| compound | case | method | remark | initial-state Zn 1s core-level binding energy shift relative to the Zn average in the defect-free film [eV] | Zn 1s binding energy shift without final-state effects, relative to the same atom in the absence of the defect [eV] |
|---|---|---|---|---|---|
| amorphous In-Ga-Zn oxide (In:Ga:Zn = 5:1:6) | Zn atom (bonded to 4 O; 2.81 Å from the defect) at an O vacancy (charge +2; the missing O was bonded to 2 In and 2 Zn; nearest metals Zn at 2.1 Å, In at 2.2 Å, In at 2.6 Å, Zn at 2.8 Å and Zn at 3.1 Å) | r²SCAN | not checked against measurements; a learned potential made the glass; without the cell's charged background, about 0.2 eV higher per unit of positive charge; with the core hole its sign may differ | 0.55 | 0.52 |
| amorphous In-Zn oxide (In:Zn = 1:2) | Zn atom (bonded to 4 O; 1.92 Å from the defect) at an O vacancy (charge +2; the missing O was bonded to 1 In and 3 Zn; nearest metals Zn at 1.9 Å, Zn at 2.3 Å, In at 2.3 Å, Zn at 2.6 Å and Zn at 2.9 Å) | r²SCAN | not checked against measurements; a learned potential made the glass; without the cell's charged background, about 0.2 eV higher per unit of positive charge; with the core hole its sign may differ | 0.17 | -0.07 |
| amorphous Ga-Zn oxide (Ga:Zn = 2:1) | Zn atom (bonded to 4 O; 3.44 Å from the defect) at an O vacancy (charge 0; the missing O was bonded to 2 Ga and 1 Zn; nearest metals Ga at 1.6 Å, Zn at 1.8 Å, Ga at 2.3 Å, Ga at 2.5 Å and Zn at 3.4 Å) | r²SCAN | not checked against measurements; a learned potential made the glass; with the core hole its sign may differ | -0.15 | 0.01 |
| non-crystalline In-Zn oxide of metal composition In:Zn = 1:5 | Zn atom (bonded to 4 O; 2.99 Å from the defect) at interstitial H (charge -1; as H on metal; nearest metals In at 1.8 Å, Zn at 1.8 Å, Zn at 2.8 Å, Zn at 2.9 Å and Zn at 3.0 Å) | r²SCAN | not checked against measurements; a learned potential made the glass; usually not the lowest form at this charge; without the cell's charged background, about 0.2 eV higher per unit of positive charge; with the core hole its sign may differ | -0.28 | -0.05 |
| non-crystalline Ga-Zn oxide of metal composition Ga:Zn = 1:1 | Zn atom (bonded to 4 O; 3.61 Å from the defect) at an O vacancy (charge 0; the missing O was bonded to 1 Ga and 3 Zn; nearest metals Zn at 1.6 Å, Ga at 1.6 Å, Zn at 1.8 Å, Ga at 3.0 Å and Zn at 3.0 Å) | r²SCAN | not checked against measurements; a learned potential made the glass; with the core hole its sign may differ | -0.31 | 0.05 |
| amorphous mixed oxide of indium, gallium and zinc in the atomic proportions 2:1:3 | Zn atom (bonded to 4 O and 1 H; to 4 O without the defect; 1.66 Å from the defect) at interstitial H (charge -1; as H on metal; nearest metals Zn at 1.6 Å, Zn at 1.7 Å, Zn at 2.8 Å, Zn at 2.8 Å and Ga at 3.0 Å) | r²SCAN | not checked against measurements; a learned potential made the glass; usually not the lowest form at this charge; without the cell's charged background, about 0.2 eV higher per unit of positive charge; with the core hole its sign may differ | -0.02 | 0.06 |
| non-crystalline Ga-Zn oxide of metal composition Ga:Zn = 1:2 | Zn atom (bonded to 4 O; 3.66 Å from the defect) at an O vacancy (charge 0; the missing O was bonded to 1 Ga and 2 Zn; nearest metals Ga at 1.5 Å, Zn at 1.5 Å, Zn at 1.9 Å, Ga at 3.0 Å and Zn at 3.3 Å) | r²SCAN | not checked against measurements; a learned potential made the glass; with the core hole its sign may differ | -0.02 | -0.03 |
| amorphous In-Ga-Zn oxide (In:Ga:Zn = 1:1:2) | Zn atom (bonded to 3 O; to 4 O without the defect; 2.00 Å from the defect) at an O vacancy (charge 0; the missing O was bonded to 2 Ga and 1 Zn; nearest metals Ga at 1.5 Å, Ga at 1.7 Å, Zn at 2.0 Å, Zn at 3.5 Å and Ga at 3.6 Å) | r²SCAN | not checked against measurements; a learned potential made the glass; with the core hole its sign may differ | 0.85 | 0.80 |
| glassy InGaZnO₄ | Zn atom (bonded to 4 O; 2.58 Å from the defect) at an O vacancy with one H 2.3 Å away (charge -1; as H on metal; the missing O was bonded to 3 In and 1 Ga; the metals nearest to the vacant site are In at 1.9 Å, In at 1.9 Å, Ga at 2.1 Å, In at 2.6 Å and Ga at 3.6 Å) | r²SCAN | not checked against measurements; a learned potential made the glass; it may ionize in a larger cell; metals trap two of the electrons, and in HSE06 such forms are almost never as stable as charge +1; without the cell's charged background, about 0.2 eV higher per unit of positive charge; with the core hole its sign may differ | -0.34 | 0.15 |